Calculated properties

orthorhombic Ag3Sn, (100) surface plane, 4.8 Å film / vdW-DF-C09 (remark: doubtful: it includes the strain energy of another functional's geometry) / surface energy σ: 1.07 J/m²
NiSi2 in Fm-3m, #225, (111) surface plane, 9.3 Å film / DFT (PBE) (remark: doubtful: it includes the strain energy of another functional's geometry) / surface energy σ: 0.98 J/m²
D022 TiAl3 in I4/mmm, (100) surface, 11.5 Å film / MACE-MPA-0 (machine-learned potential) / surface energy σ: 1.76 J/m²
α-cristobalite O2Si in P41212, #92, (100) surface plane, 10.1 Å film / DFT (PBEsol) / surface energy σ: 2.03 J/m² [experiment: O2Si (amorphous): mean surface energy 0.26 J/m² (siloxane (Si-O-Si) surface)]
rock salt MgSe in Fm-3m, #225, (001) surface plane, 16.3 Å film / MACE-MPA-0+D3(BJ) (machine-learned potential) / surface energy σ: 0.58 J/m²
LuNbO4 in P21, #4, (001) surface plane, 5.3 Å film / MACE-MPA-0 (machine-learned potential) / surface energy σ: 2.06 J/m²
HfTiSi2 in Pmn21, (100) surface, 7.4 Å film / PET-OMAD-S (machine-learned potential) / surface energy σ: 2.08 J/m²
CdMnTe2 in P-3m1, #164, (10-10) surface plane, 7.3 Å film / MACE-MPA-0 (machine-learned potential) (remark: not the ground state) / surface energy σ: 0.17 J/m²
AlAsIn2P2 in P3m1, #156, (11-20) surface plane, 8.3 Å film / DFT (PBE) / surface energy σ: 0.53 J/m²
InAl2Sb3 in I-4m2, (100) surface, 6.7 Å film / PET-OMat-S (machine-learned potential) / surface energy σ: 0.48 J/m²
AuBiCuSn in P3m1, #156, (11-20) surface plane, 8.7 Å film / DFT-LDA (remark: doubtful: it includes the strain energy of another functional's geometry) / surface energy σ: 0.92 J/m²
PtTe in R-3m, (10-11) surface, 10.1 Å film / DFT (PBEsol) / surface energy σ: 0.90 J/m²